Computed values

compound	case	functional	remark	result
hydroxylated β-Ga₂O₃(010) with 5.8 terminal and 5.8 bridging OH/nm²	reaction O-H* + AlCl3 → O-AlCl2* + HCl (first ligand exchange), in-plane supercell area 1.37 nm²	rev-vdW-DF2//r2SCAN+rVV10	r2SCAN+rVV10 missed its lab check on barriers; a lower path may exist; the path ends above the lowest product, and the step's own rise may be far lower; the saddle may be that of another motion	overall barrier (largest rise from any state to a later one, desorption included) 1.37 eV
subsurface B migration toward the (101̄1) surface of Ru	1.5 B nm⁻², initial state: lowest-energy site 2.15–4.3 Å deep, final state: lowest-energy site ≤ 2.15 Å deep	BEEF-vdW on rescaled rev-vdW-DF2 geometries	not checked against measurements	overall barrier (without zero-point energy) 1.57 eV
hydroxylated α-Al2O3(0001), with 15.3 bridging OH per nm²	reaction O-H* + SiH2Cl2 → O-SiH2Cl* + HCl (first ligand exchange), 1.37 nm² cell	r2SCAN+rVV10	this method missed its lab check on barriers; the path ends above the lowest product, and the step's own rise may be far lower	overall barrier (largest rise from any state to a later one, desorption included) 0.67 eV
α-cristobalite SiO₂(101) with 4.9 Si-CH₃ per 100 Å²	etch step (*O)3Si(CH3) + HF(g) + H2O(g) → (*O)2SiF(CH3) + *OH + H2O(g) (HF breaking the Si-O back bond, with H2O as the proton's relay), A_cell = 1.63 nm²	r2SCAN+rVV10	this method missed its lab check on barriers; a better way to the gas may need less	overall barrier (largest rise from any state to a later one, desorption included) 1.47 eV